## wurtzite AlN (P63mc, no. 186), P substitutional on N (P_N), charge +3, spin 1/2, about C1 symmetry, nucleus: Al with 4 N at 1.87 to 1.91 Å, 4.98 Å from the atom with the most spin
DD-PBE0 on HSE06 geometries results
remark: a lower, rearranged state exists; the sign means little, as η is near 1
quadrupole coupling constant CQ(²⁷Al): 3.41 MHz